Computed values

| compound | case | method | remark | potential energy change ΔE_pot from the resting slab and far-off projectile [eV] |
|---|---|---|---|---|
| rearranged form of amorphous Si3N4 with NH2 and NH | one impact of a neutral 5 eV H atom, incident along the normal, aimed at a point 0.1 Å from the highest Si atom, on a line that passes 0.60 Å from H 0.7 Å above the top and 0.66 Å from N at the top, slab at 0 K, at the moment of the greatest force on the projectile | PBEsol on r²SCAN geometries | not checked against measurements; one trajectory, not a mean; a learned potential made the glass | 2.00 |